Calculated properties

Ag3AuCa2O8Zr2 (P2, #3) was studied in DFT (r2SCAN) (remark: with spin-orbit coupling), where its energy above competing phases equals 36 meV/atom.

Within DFT (r2SCAN), the palladium gold arsenide Pd2AuAs6 (Pca21, #29) is found to have an energy above competing phases of 15 meV/atom and a states at Fermi level of 0.25 per eV per atom.

Within r²SCAN+rVV10, the bismuth titanium oxide Bi2Ti3O9 (Ima2, #46) (remark: with spin-orbit coupling) is found to have an energy above competing phases of 44 meV/atom.

Within DFT (r2SCAN), intermetallic Tb6Pt4Sn3 (I4/mcm, #140) is found to have an energy above competing phases of 61 meV/atom.

the cesium scandium zirconium sulfide Cs3Sc7Zr3S15 (Cm, #8) was studied in DFT (r2SCAN), where its energy above competing phases equals 48 meV/atom and its states at Fermi level equals 0.25 per eV per atom.

Within r²SCAN+rVV10, Au2Cl30Na8Te5 (P-1, #2) (remark: with spin-orbit coupling) is found to have an energy above competing phases of 43 meV/atom.

Within hybrid DFT (HSE06), Zn7TlInGe7As16 (P1) is found to have an energy above competing phases of 18 meV/atom.

Al25Cu5S39Te (P1, #1) was studied in r²SCAN+rVV10, where its energy above competing phases equals 44 meV/atom.

Zn2Ga2S5 (P1) was studied in DFT (r2SCAN), where its energy above competing phases equals 33 meV/atom.

Within rev-vdW-DF2, TeS2 (tellurium disulfide) (P-3, #147) (remark: with spin-orbit coupling) is found to have an energy above competing phases of 32 meV/atom.

Pd2SbTe3 (Cm, #8) was studied in r²SCAN+rVV10, where its energy above competing phases equals 27 meV/atom and its states at Fermi level equals 0.34 per eV per atom.

Within hybrid DFT (HSE06), the yttrium gold oxide YAuO2 (R-3m, #166) (remark: with spin-orbit coupling) is found to have an energy above competing phases of 46 meV/atom.

Mg7Br12 (R-3) was studied in r²SCAN+rVV10, where its energy above competing phases equals 137 meV/atom.

Ni8OSe15 (Cm, #8) was studied in DFT (r2SCAN), where its energy above competing phases equals 64 meV/atom.

Within r²SCAN+rVV10, Cd3Cu8GaGdGe3Se12Te4 (Pm, #6) is found to have an energy above competing phases of 55 meV/atom and a cohesive energy of 3.54 eV/atom.

Within DFT (r2SCAN), LiHgAl3Si3O12 (P-1) is found to have an energy above competing phases of 47 meV/atom.